| compound | symmetry | case | theory | substitution energy [eV] |
|---|---|---|---|---|
| AuNiBi | F-43m | Zn_{Ni}, 1/8 substitution | r²SCAN | 0.01 |
| V5W2Cr | I4/mmm | Mo_{Cr}, 1/4 substitution | PET-OMat-S (machine-learned potential) | -0.23 |